r²SCAN run on Pb2Sr6O (space group Fm-3m, no. 225) finished: cell volume per atom = 33.0 Å³ per atom
HSE06 run on PtSr2GeO6 (space group R-3, no. 148) finished: computed bandgap = 1.81 eV
r²SCAN run on Sc18Hf4Zn41 (space group P1) finished: cell volume per atom = 17.1 Å³ per atom
r²SCAN run on ErPt2Ga (space group P63/mmc) finished: theoretical density = 14.28 g/cm^3, signed distance to the hull of all other phases (positive above) = 7 meV atom⁻¹, total density of states (TDOS) at EF = 0.49 per eV per atom
r2SCAN+U+rVV10 run on TcTi3AlCo8Si16O51 (space group P1, no. 1) finished: E_f = -2.59 eV per atom
HSE06+D3 run on chalcopyrite Ga0.5Al0.5As finished: computed min. direct gap = 2.02 eV, computed energy gap including spin-orbit interaction = 1.91 eV, theoretical density = 4.63 g/cm^3, signed distance to the hull of all other phases (positive above) = 5 meV atom⁻¹
r2SCAN+rVV10 run on Zr3S4 (space group Cmmm, no. 65) finished: cell volume per atom = 19.5 Å³ per atom
G0W0 with spin-orbit coupling run on AlRbO2 (space group I-42d, no. 122) finished: computed bandgap = 7.08 eV